Computed values

## complex of one oxygen vacancy and 2 hydrogen atoms near the a-HfO$_2$/a-SiO$_2$ interface, depth in a-HfO$_2$ = 1.2 Å, relative to interface 1
HSE06 results
remark: one site in one model; a nearby site is lower; a lower state of another sort isn't counted; a lower structure may be missing; the passivant doesn't stay bonded at the defect; not checked against measurements
binding energy relative to 2 separated H interstitials 3.8 Å deep in amorphous HfO$_2$ (positive for binding), with the Fermi level at the a-HfO$_2$ VBM: -1.09 eV
binding energy of 2 H atoms relative to separate interstitials 3.8 Å into amorphous HfO$_2$ (positive if bound), Fermi level in the middle of the amorphous HfO$_2$ band gap: -1.09 eV